Calculated properties

formula & space group & case & theory & remark & E$_{surf}$ [J/m2] \\
\hline
tetragonal BaAgGa$_3$ & I4mm, No. 107 & (100) facet, 9.0 Å thick film & PET-OMat-S (machine-learned potential) & - & 0.6 \\
orthorhombic MnFeB$_2$ & Amm2, No. 38 & (010) facet, 4.3 Å thick film & r2SCAN+rVV10 & - & 3.6 \\
tetragonal NbAu$_4$ & I4/mmm, No. 139 & (101) facet, 11.4 Å thick film & r2SCAN+SOC & doubtful: it includes the strain energy of another functional's geometry & 1.5 \\
tetragonal HfNb$_2$N & P4/nmm, No. 129 & (100) facet, 9.7 Å thick film & r2SCAN+SOC & doubtful: it includes the strain energy of another functional's geometry & 2.4 \\
tetragonal Pt$_8$Al & I4/mmm, No. 139 & (100) facet, 16.5 Å thick film & PET-OMat-S (machine-learned potential) & - & 1.9 \\
orthorhombic MgRh$_2$Si & Cmcm, No. 63 & (001) facet, 10.5 Å thick film & HISS & doubtful: it includes the strain energy of another functional's geometry & 1.9 \\
WRh3Al2 & P4/mmm & (110) surface, 12.1 Å film & PET-OMat-S (machine-learned potential) & - & 2.2 \\
monoclinic La$_6$C$_2$N & C2/m, No. 12 & (010) facet, 7.3 Å thick film & vdW-DF-C09 & doubtful: it includes the strain energy of another functional's geometry & 1.2 \\
hexagonal Ca$_3$IrIn$_3$Ge$_2$ & P$\bar{6}$2m, No. 189 & (10$\bar{1}$0) facet, 12.6 Å thick film & HSE06 & doubtful: it includes the strain energy of another functional's geometry & 0.9 \\
LiSnS2 & R-3m & (11-20) surface, 9.4 Å film & PBEsol & - & 0.3 \\
hexagonal Ca$_3$CuIn$_3$Si$_2$ & P$\bar{6}$2m, No. 189 & (10$\bar{1}$0) facet, 12.5 Å thick film & PET-OMat-S (machine-learned potential) & - & 0.8 \\
tetragonal Ti$_2$WCu & P4/mmm, No. 123 & (110) facet, 6.7 Å thick film & r2SCAN+SOC & - & 2.4 \\